DFT results

α-MnSe [Fm-3m, no. 225] by DFT-r2SCAN -> DOS effective mass of electrons mde 2.54 m_e, m*e along the lightest axis 1.19 m_e, electron effective mass in the heaviest direction 1.19 m_e, energy of the next band above the CBM at the same k-point, relative to the CBM 0.37 eV, hole density-of-states effective mass 0.82 m_e, effective hole mass mh* along the direction of smallest mass 0.38 m_e
Si12O23 [P1, no. 1] by DFT-r2SCAN -> DOS effective mass of electrons mde 0.98 m_e, m*e along the lightest axis 0.35 m_e, energy of the next band above the CBM at the same k-point, relative to the CBM 0.71 eV, hole density-of-states effective mass 1.14 m_e, effective hole mass mh* along the direction of smallest mass 0.38 m_e, energy separation between the highest and second-highest valence bands at the VBM k-point 1.29 eV
HgBr2 [Cmc21, no. 36] by DFT-r2SCAN -> DOS effective mass of electrons mde 0.40 m_e, m*e along the lightest axis 0.34 m_e, electron effective mass in the heaviest direction 0.56 m_e, energy of the next band above the CBM at the same k-point, relative to the CBM 1.17 eV, hole density-of-states effective mass 4.89 m_e, effective hole mass mh* along the direction of smallest mass 1.06 m_e
Li3MnBr5 [P1, no. 1] by r²SCAN+U -> DOS effective mass of electrons mde 1.43 m_e, minimum CB to CB+1 separation ΔE_min around the CBM 0.04 eV, m*e along the lightest axis 3.00 m_e, electron effective mass in the heaviest direction 4.09 m_e, energy of the next band above the CBM at the same k-point, relative to the CBM 2.56 eV, hole density-of-states effective mass 2.60 m_e
TeS [P3221, no. 154] by DFT-r2SCAN -> DOS effective mass of electrons mde 0.68 m_e, m*e along the lightest axis 0.51 m_e, electron effective mass in the heaviest direction 1.32 m_e, energy of the next band above the CBM at the same k-point, relative to the CBM 0.86 eV, hole density-of-states effective mass 2.08 m_e, effective hole mass mh* along the direction of smallest mass 0.48 m_e
Tl4Ba3S5 [P-3m1, no. 164] by r²SCAN+rVV10 -> DOS effective mass of electrons mde 1.90 m_e, m*e along the lightest axis 0.59 m_e, electron effective mass in the heaviest direction 2.98 m_e, energy of the next band above the CBM at the same k-point, relative to the CBM 0.20 eV, hole density-of-states effective mass 0.84 m_e, effective hole mass mh* along the direction of smallest mass 0.59 m_e
NbO2Cl [P21/m, no. 11] by r²SCAN+rVV10 -> DOS effective mass of electrons mde 1.08 m_e, m*e along the lightest axis 0.53 m_e, electron effective mass in the heaviest direction 6.74 m_e, energy of the next band above the CBM at the same k-point, relative to the CBM 0.29 eV, hole density-of-states effective mass 5.57 m_e, effective hole mass mh* along the direction of smallest mass 2.15 m_e
CaP2Br2 [P21] by r²SCAN+rVV10 -> DOS effective mass of electrons mde 0.73 m_e, m*e along the lightest axis 0.21 m_e, electron effective mass in the heaviest direction 9.92 m_e, energy of the next band above the CBM at the same k-point, relative to the CBM 0.18 eV, hole density-of-states effective mass 1.43 m_e, effective hole mass mh* along the direction of smallest mass 0.18 m_e
LiGeBr3 [Pnma, no. 62] by r²SCAN+rVV10 -> DOS effective mass of electrons mde 2.67 m_e, m*e along the lightest axis 0.71 m_e, electron effective mass in the heaviest direction 2.00 m_e, energy of the next band above the CBM at the same k-point, relative to the CBM 0.06 eV, hole density-of-states effective mass 3.54 m_e, effective hole mass mh* along the direction of smallest mass 1.58 m_e
ZrTiN2I2 [Pmm2] by r²SCAN+D4 -> DOS effective mass of electrons mde 1.23 m_e, minimum CB to CB+1 separation ΔE_min around the CBM 1.33 eV, m*e along the lightest axis 0.30 m_e, energy of the next band above the CBM at the same k-point, relative to the CBM 1.53 eV, hole density-of-states effective mass 0.58 m_e, minimum VB1–VB2 splitting over states near the VBM 0.35 eV
NiMn4S5 [I4/m, no. 87] by r²SCAN+rVV10 -> DOS effective mass of electrons mde 9.27 m_e, m*e along the lightest axis 2.92 m_e, electron effective mass in the heaviest direction 9.47 m_e, energy of the next band above the CBM at the same k-point, relative to the CBM 0.15 eV, hole density-of-states effective mass 0.80 m_e, effective hole mass mh* along the direction of smallest mass 0.37 m_e
BaPb4S5 [I4/m, no. 87] by r²SCAN+rVV10 -> DOS effective mass of electrons mde 1.05 m_e, m*e along the lightest axis 0.19 m_e, electron effective mass in the heaviest direction 0.52 m_e, energy of the next band above the CBM at the same k-point, relative to the CBM 0.77 eV, hole density-of-states effective mass 2.15 m_e, effective hole mass mh* along the direction of smallest mass 0.27 m_e